triclinic PtRb₄Si₂O₇ (#2) by r2SCAN shifted to the HSE06 gap → index of refraction at 589 nm for light polarized 16° from the c-axis 1.63, refractive index at 589 nm in a direction 12° from the a axis 1.64, real part of the refractive index at 589 nm with the electric field 49° off the b axis 1.74
orthorhombic Tl₂KF₃ (#71) by r2SCAN shifted to the HSE06 gap → refractive index along the a axis at 589 nm 1.96, refractive index at 589 nm for light polarized along b 1.95, refractive index n_c at 589 nm 1.91
Cs2BiSb2 (Fmmm) by r2SCAN shifted to the HSE06 gap+SOC → refractive index along the a axis at 589 nm 3.50, refractive index at 589 nm for light polarized along b 2.45, refractive index n_c at 589 nm 3.46
tetragonal KRbH₂Br₄ (#97) by r2SCAN+rVV10 shifted to the HSE06 gap → refractive index for 589 nm light polarised normal to the c axis 1.82, refractive index n_c at 589 nm 1.64
tetragonal AlGaMnSe₄ (#82) by r2SCAN+rVV10 shifted to the HSE06 gap → refractive index for 589 nm light polarised normal to the c axis 2.56, refractive index n_c at 589 nm 2.55
AlHCl4 (C2/c) by r2SCAN+rVV10 shifted to the HSE06 gap → refractive index at 589 nm for light polarized along b 1.66, index of refraction at 589 nm for light polarized 26° from the c-axis 1.67, refractive index at 589 nm in a direction 30° from the a axis 1.82
monoclinic Ba₂GeO₄ (#11) by r2SCAN shifted to the HSE06 gap → refractive index at 589 nm for light polarized along b 1.80, refractive index at 589 nm in a direction 45° from the a axis 1.82, index of refraction at 589 nm for light polarized 25° from the c-axis 1.85 [experiment: Ba2GeO4 (orthorhombic, Pnma): refractive index 1.83 (at 589 nm, least principal value)]
triclinic C₁₅H₁₄F₂O₃S (#2) by r2SCAN+rVV10 shifted to the HSE06 gap → refractive index at 589 nm in a direction 34° from the a axis 1.56, index of refraction at 589 nm for light polarized 43° from the c-axis 1.86, real part of the refractive index at 589 nm with the electric field 31° off the b axis 1.90
monoclinic Ti₂SrO₅ (#5) by r2SCAN shifted to the HSE06 gap → refractive index at 589 nm in a direction 26° from the a axis 2.17, index of refraction at 589 nm for light polarized 13° from the c-axis 2.19, refractive index at 589 nm for light polarized along b 2.21
C10H8Cl2Fe (C2/c) by r2SCAN+rVV10 shifted to the HSE06 gap → index of refraction at 589 nm for light polarized 19° from the c-axis 1.74, refractive index at 589 nm for light polarized along b 1.85, refractive index at 589 nm in a direction 39° from the a axis 1.90
monoclinic V₂ThO₆ (#12) by r2SCAN+U shifted to the HSE06 gap → index of refraction at 589 nm for light polarized 27° from the c-axis 2.17, refractive index at 589 nm for light polarized along b 2.26, refractive index at 589 nm in a direction 29° from the a axis 2.57
triclinic C₁₄H₁₁DyN₂O₁₁ (#2) by r2SCAN+rVV10 shifted to the HSE06 gap → index of refraction at 589 nm for light polarized 22° from the c-axis 1.56, refractive index at 589 nm in a direction 22° from the a axis 1.93, real part of the refractive index at 589 nm with the electric field 30° off the b axis 2.03
orthorhombic PdAs₂O₆ (#53) by r2SCAN shifted to the HSE06 gap → refractive index along the a axis at 589 nm 1.92, refractive index at 589 nm for light polarized along b 1.89, refractive index n_c at 589 nm 1.80
C21H13ClO (P-1) by r2SCAN+rVV10 shifted to the HSE06 gap → refractive index at 589 nm in a direction 34° from the a axis 1.71, real part of the refractive index at 589 nm with the electric field 52° off the b axis 2.13, index of refraction at 589 nm for light polarized 30° from the c-axis 2.53
Ba3Ti20O40 (C2/m) by r2SCAN+U shifted to the HSE06 gap → refractive index at 589 nm for light polarized along b 0.51, refractive index at 589 nm in a direction 57° from the a axis 2.18, index of refraction at 589 nm for light polarized 14° from the c-axis 2.19
monoclinic C₁₀H₁₁F₄N₃O₆ (#5) by r2SCAN+rVV10 shifted to the HSE06 gap → n(589 nm) nearly ⊥ bc 1.59, refractive index at 589 nm for light polarized along b 1.60, index of refraction at 589 nm for light polarized 9° from the c-axis 1.67
orthorhombic Cs₂BiWO₈P (#73) by r2SCAN shifted to the HSE06 gap+SOC → refractive index along the a axis at 589 nm 1.86, refractive index at 589 nm for light polarized along b 1.88, refractive index n_c at 589 nm 1.83
orthorhombic BeRb₂GeO₄ (#70) by r2SCAN shifted to the HSE06 gap → refractive index along the a axis at 589 nm 1.66, refractive index at 589 nm for light polarized along b 1.61, refractive index n_c at 589 nm 1.60
orthorhombic ZnIBr (#46) by r2SCAN+rVV10 shifted to the HSE06 gap → refractive index along the a axis at 589 nm 2.05, refractive index at 589 nm for light polarized along b 1.98, refractive index n_c at 589 nm 1.96
rhombohedral Zn₂Cd₂KP₃ (#166) by r2SCAN shifted to the HSE06 gap → refractive index for 589 nm light polarised normal to the c axis 3.55, refractive index n_c at 589 nm 3.41
monoclinic PbLi₂GeSe₄ (#8) by r2SCAN shifted to the HSE06 gap → index of refraction at 589 nm for light polarized 53° from the c-axis 2.95, refractive index at 589 nm in a direction 14° from the a axis 3.00, refractive index at 589 nm for light polarized along b 3.11
monoclinic Pu₂ScCs₃Te₆ (#12) by r2SCAN+rVV10 shifted to the HSE06 gap → refractive index n for 589 nm light polarised almost normal to the a–b plane 2.47, refractive index at 589 nm for light polarized along b 2.81, refractive index at 589 nm in a direction 4° from the a axis 2.88
rhombohedral In₂MnCaCl₆ (#148) by r2SCAN+U+rVV10 shifted to the HSE06 gap → refractive index for 589 nm light polarised normal to the c axis 2.02, refractive index n_c at 589 nm 2.01
monoclinic IrF₄ (#14) by r2SCAN+rVV10 shifted to the HSE06 gap → index of refraction at 589 nm for light polarized 54° from the c-axis 2.21, refractive index at 589 nm for light polarized along b 3.22, refractive index at 589 nm in a direction 25° from the a axis 2.95